We ran TM on NiCo3Yb2Si4 (C222) (remark: doubtful: it includes the strain energy of another functional's geometry) and found that its mixing energy relative to YbNi2Si2 and YbCo2Si2 in the I4/mmm structure is 5.118 meV per atom.

We ran HSE06 on Ni2PdCo2(1 1 0) surface (I4/mmm) (7.2-Å-thick slab) and found that its calculated electronic band gap is 0.00 eV.

We ran HSE06+D3 on an isolated sheet of Pt3SnS8 (P2/m) (number of layers: 2) and found that its ionization potential (IP) is 6.66 eV.

When P substituting for Te in Pt2Bi3Te (P-3) (1 in 6) is calculated with PET-MAD-S 1.6 (machine-learned potential), the energy of substitution is 0.47 eV.